First-principles data

Formula  Theory  Remark  Migration barrier of the pair of substitutional P and a vacancy on Rh sites (along [310]) [eV]  Migration barrier of the pair of substitutional P and a vacancy on Rh sites (along [-130]) [eV]  Migration barrier of the P interstitial or interstitialcy (along [310]) [eV]
P diffusion along the Σ5 twist grain boundary on the (001) plane of fcc Rh  PBEsol  the same calculation in r2SCAN missed its lab check  0.84  0.83  1.25